Stillinger-Weber (force field) gives a 2D form of Mo3SeS2Te3 an alloy formation energy referenced to the corresponding MoSTe and MoSeTe sheets of 7.957 meV per atom.

MACE-MPA-0 (machine-learned potential) predicts that a 2D form of Mo3Se2STe3 has an alloy formation energy referenced to the corresponding MoSTe and MoSeTe sheets of 4.287 meV per atom.

hybrid DFT (HSE06) predicts that a 2D form of ordered MoSe0.5S0.5Te (remark: doubtful: it includes the strain energy of another functional's geometry) has an alloy formation energy referenced to the corresponding MoSTe and MoSeTe sheets of -2.741 meV per atom.